{"compound": "P63mc 4H-SiC with 2.78% As occupancy of the C sublattice (1.3×10²¹ cm⁻³)", "system": "periodic array of neutral dopants, site beside 4 Si (hexagonal), at the undoped r2SCAN lattice, site symmetry 3m", "method": "DFT-r2SCAN", "remark": "not checked against measurements; another form is close in energy, and other methods may prefer it", "spin–orbit coupling (SOC) contribution to the Fermi level position above the conduction band bottom for rigid-band filling of the pure host to the same electron density [eV]": 0.000}
{"compound": "2H-WS₂ (P63/mmc) containing 2.3×10²¹ cm⁻³ substitutional Br_S defects (6.25% of S sites)", "system": "bulk layered crystal, periodic array of neutral dopants, at the undoped r2SCAN+rVV10 lattice", "method": "r2SCAN on r2SCAN+rVV10 geometries", "remark": "not checked against measurements", "spin–orbit coupling (SOC) contribution to the Fermi level position above the conduction band bottom for rigid-band filling of the pure host to the same electron density [eV]": -0.013}
{"compound": "As-doped 2H-WSe₂ (P63/mmc) with 2.08% of Se sites substituted (6.7×10²⁰ cm⁻³)", "system": "bulk layered crystal, periodic array of neutral dopants, at the undoped r2SCAN+rVV10 lattice", "method": "r2SCAN on r2SCAN+rVV10 geometries", "remark": "not checked against measurements", "difference in Fermi level depth in the valence band (with SOC minus without, undoped host, rigid bands, equal hole count) [eV]": -0.056}
{"compound": "Si₃Ge:B (P-4m2, [B] = 2.5×10²⁰ cm⁻³, 0.694% of Si sites)", "system": "ordered alloy, periodic array of neutral dopants, site beside 4 Si, at the undoped r2SCAN lattice, site symmetry -42m", "method": "DFT-r2SCAN", "remark": "not checked against measurements; another form is close in energy, and other methods may prefer it", "difference in Fermi level depth in the valence band (with SOC minus without, undoped host, rigid bands, equal hole count) [eV]": 0.035}
{"compound": "Cd-substituted InAs (F-43m, In-site dopant fraction 6.25%, dopant concentration 1.1×10²¹ cm⁻³)", "system": "periodic array of neutral dopants, at the undoped r2SCAN+rVV10 lattice", "method": "DFT-r2SCAN", "remark": "not checked against measurements", "difference in Fermi level depth in the valence band (with SOC minus without, undoped host, rigid bands, equal hole count) [eV]": 0.102}
{"compound": "Si₃Ge:Sb (P-4m2, [Sb] = 2.5×10²⁰ cm⁻³, 2.08% of Ge sites)", "system": "ordered alloy, periodic array of neutral dopants, at the undoped r2SCAN lattice", "method": "DFT-r2SCAN", "remark": "not checked against measurements", "spin–orbit coupling (SOC) contribution to the Fermi level position above the conduction band bottom for rigid-band filling of the pure host to the same electron density [eV]": 0.000}
{"compound": "3C-SiC (F-43m) with As on 6.25% of the Si sites (3.0×10²¹ cm⁻³)", "system": "periodic array of neutral dopants, at the undoped r2SCAN lattice", "method": "DFT-r2SCAN", "remark": "not checked against measurements", "spin–orbit coupling (SOC) contribution to the Fermi level position above the conduction band bottom for rigid-band filling of the pure host to the same electron density [eV]": 0.000}
{"compound": "SiGe (F-43m) with Al on 6.25% of the Si sites (1.5×10²¹ cm⁻³)", "system": "ordered alloy, periodic array of neutral dopants, at the undoped r2SCAN lattice", "method": "DFT-r2SCAN", "remark": "not checked against measurements", "difference in Fermi level depth in the valence band (with SOC minus without, undoped host, rigid bands, equal hole count) [eV]": 0.056}